| Formula | Symmetry | System | Method | Density of states within about 0.2 eV of the Fermi level [states/eV per atom] |
|---|---|---|---|---|
| Sc3Ni2Ga | P4/mmm | - | optB86b-vdW | 0.671 |
| (11-20) RuRhCoAl₃ surface | P3m1, #156 | film thickness 8.3 Å | PBEsol | 0.714 |